Crystal & Space group & Theory & Crystallographic density D$_{x}$ [g/cm3] & Energy above the lowest-energy combination of other phases [meV atom⁻¹] & Crystal binding energy relative to isolated atoms [eV atom⁻¹] & Electronic density of states at the Fermi level N(E$_{F}$) [per eV per atom] \\
\hline
NiNb$_{3}$Se$_{6}$ & P6$_{3}$22 & DFT-r2SCAN & 6.76 & 6 & 4.84 & 0.34 \\
Sc$_{6}$Co$_{2}$H & P2$_{1}$/c & DFT-r2SCAN & 4.00 & 41 & 4.21 & 0.89 \\